DFT results

Within MACE-MPA-0 (machine-learned potential), the (1 1 0) surface of NiPt₂Y₃ in P4/mmm, no. 123 (12.1 Å film) is found to have a surface formation energy of 0.91 J m⁻². Within r2SCAN, N substituting for Si (site 1 of 4) in Ge3Si in P3m1 (1 in 12) is found to have a substitution energy E_sub of 2.26 eV.